We ran HSE06 hybrid DFT on wurtzite cadmium oxide [P6_3mc, hexagonal] (initial space group Cmc21) and found that its calculated smallest valence-to-conduction band gap at the same k-point is 1.124 eV. In experiments on CdO (Fm-3m), the smallest direct gap is 2.22 eV (polycrystal, optical, degenerate n-type, annealed at 800 C, Burstein shifted, photocurrent spectroscopy).
We ran r2SCAN meta-GGA on ZrTiPt2Cu2In2 [P-4m2, tetragonal] and found that its calculated density is 11.12 g/cm³, its mean nearest-neighbour (NN) spacing is 2.741 angstrom, its cell parameter a is 4.522 angstrom, its lattice parameter c is 6.471 angstrom and its average Pt-site bond length (14 nearest neighbors) is 2.965 angstrom.
We ran r2SCAN meta-GGA on ZnCd2O3 [Cc, monoclinic] (remark: doubtful: the gap is so narrow that the bands may be inverted) and found that its harmonic mean of the directional hole effective masses is 0.170 m₀.
We ran PET-OMAD-S (machine-learned potential) on Al3GaP2As2 [Amm2] (+1.6% uniaxial strain along [100], other dimensions held) and found that its strain energy per atom is 2.287 meV/atom and its uniaxial tensile stress (negative in compression) is 2.089 GPa.